DFT results

We ran diffusion Monte Carlo on cohesion (with LDA's fixed nodes, against r²SCAN) on Al4 C7 Si4 (space group R-3m, no. 166) and found that its DMC correction to the cohesive energy is 0.02 eV atom⁻¹.

When B4 F8 O5 Sb2 (space group P1, no. 1) is calculated with diffusion Monte Carlo on cohesion (with LDA's fixed nodes, against r²SCAN+rVV10), the DMC correction to the cohesive energy is -0.11 eV atom⁻¹.

When Cs2 I5 K1 Li2 (space group C2/m, no. 12) is calculated with diffusion Monte Carlo on cohesion (with LDA's fixed nodes, against r²SCAN), the DMC correction to the cohesive energy is 0.14 eV atom⁻¹.

We ran diffusion Monte Carlo on cohesion (with LDA's fixed nodes, against r²SCAN) on Ca2NF (calcium nitride fluoride) (space group R-3m, no. 166) and found that its DMC correction to the cohesive energy is -0.20 eV atom⁻¹.

When orthorhombic dicalcium silicide is calculated with diffusion Monte Carlo on cohesion (with LDA's fixed nodes, against r²SCAN), the DMC correction to the cohesive energy is -0.22 eV atom⁻¹.

We ran diffusion Monte Carlo on cohesion (with LDA's fixed nodes, against r²SCAN) on As1 Cd1 K4 P1 (space group R3m, no. 160) and found that its DMC correction to the cohesive energy is -0.21 eV atom⁻¹.

We ran diffusion Monte Carlo on cohesion (with LDA's fixed nodes, against r²SCAN+rVV10) on Be4 P2 Te1 (space group I-4m2, no. 119) and found that its DMC correction to the cohesive energy is -0.34 eV atom⁻¹.

When B6 Sb1 (space group R-3m, no. 166) is calculated with diffusion Monte Carlo on cohesion (with LDA's fixed nodes, against r²SCAN+rVV10), the DMC correction to the cohesive energy is -0.25 eV atom⁻¹.

When P4S5 (space group P212121) is calculated with diffusion Monte Carlo on cohesion (with LDA's fixed nodes, against r²SCAN+rVV10), the DMC correction to the cohesive energy is -0.19 eV atom⁻¹.

When B2 Ba3 Te6 (space group R-3c, no. 167) is calculated with diffusion Monte Carlo on cohesion (with LDA's fixed nodes, against r²SCAN), the DMC correction to the cohesive energy is 0.05 eV atom⁻¹.

When Ba2 Ca1 Cs6 I12 (space group R-3, no. 148) is calculated with diffusion Monte Carlo on cohesion (with LDA's fixed nodes, against r²SCAN), the DMC correction to the cohesive energy is 0.13 eV atom⁻¹.

We ran diffusion Monte Carlo on cohesion (with LDA's fixed nodes, against r²SCAN) on F6 O1 Si2 (space group R-3, no. 148) and found that its DMC correction to the cohesive energy is 0.09 eV atom⁻¹.

We ran diffusion Monte Carlo on cohesion (with LDA's fixed nodes, against r²SCAN) on BC8N (space group Cc) and found that its DMC correction to the cohesive energy is -0.01 eV atom⁻¹.

When Ba6 I14 Sr1 (space group R-3, no. 148) is calculated with diffusion Monte Carlo on cohesion (with LDA's fixed nodes, against r²SCAN), the DMC correction to the cohesive energy is 0.09 eV atom⁻¹.

When Cs3 Si1 Te3 (space group C2/m, no. 12) is calculated with diffusion Monte Carlo on cohesion (with LDA's fixed nodes, against r²SCAN), the DMC correction to the cohesive energy is 0.10 eV atom⁻¹.

When C2 Na1 O2 (space group P21/c, no. 14) is calculated with diffusion Monte Carlo on cohesion (with LDA's fixed nodes, against r²SCAN), the DMC correction to the cohesive energy is -0.09 eV atom⁻¹.

We ran diffusion Monte Carlo on cohesion (with LDA's fixed nodes, against r²SCAN+rVV10) on Al2 Mg1 N4 Si1 (space group Pmn21, no. 31) and found that its DMC correction to the cohesive energy is -0.10 eV atom⁻¹.

When Ca1 Mg1 Te2 (space group R-3m, no. 166) is calculated with diffusion Monte Carlo on cohesion (with LDA's fixed nodes, against r²SCAN+rVV10), the DMC correction to the cohesive energy is -0.14 eV atom⁻¹.

When C1 F1 Mg1 Sc1 (space group P63mc, no. 186) is calculated with diffusion Monte Carlo on cohesion (with LDA's fixed nodes, against r²SCAN), the DMC correction to the cohesive energy is -0.15 eV atom⁻¹.

When C1 Mg4 N4 (space group Pnma, no. 62) is calculated with diffusion Monte Carlo on cohesion (with LDA's fixed nodes, against r²SCAN), the DMC correction to the cohesive energy is -0.08 eV atom⁻¹.

When BeO (beryllium oxide) (space group P42/mnm, no. 136) is calculated with diffusion Monte Carlo on cohesion (with LDA's fixed nodes, against r²SCAN), the DMC correction to the cohesive energy is -0.22 eV atom⁻¹.

We ran diffusion Monte Carlo on cohesion (with LDA's fixed nodes, against r²SCAN) on Zr3N4 (space group C2/m) and found that its DMC correction to the cohesive energy is 0.12 eV atom⁻¹.

We ran diffusion Monte Carlo on cohesion (with LDA's fixed nodes, against r²SCAN) on Be5 Ca1 P4 (space group P21/c, no. 14) and found that its DMC correction to the cohesive energy is -0.31 eV atom⁻¹.

We ran diffusion Monte Carlo on cohesion (with LDA's fixed nodes, against r²SCAN+rVV10) on BeTe (beryllium telluride) (space group F-43m, no. 216) and found that its DMC correction to the cohesive energy is -0.23 eV atom⁻¹.